Compound, Symmetry, Case, Method, Remark, on-site IFC of Pb (isotropic) [eV/Å²]
cubic InAs, F-43m, "Pb dopant on an In site (PbIn), net charge +1 e", r2SCAN meta-GGA, the host's gap nearly or wholly closes in this functional, 8.5